First-principles data

Crystal; System; Theory; Reciprocal of the direction-averaged inverse hole effective mass [m₀]; Optical transition energy (median) [eV]; E_strain [meV per atom]; Mean in-plane normal stress in the tension-positive convention [GPa]
K2NiF4-type Ca₂GeO₄; +1.5% biaxial strain in the (100) plane; PBEsol; 1.244; 8.679; 4.741; 4.554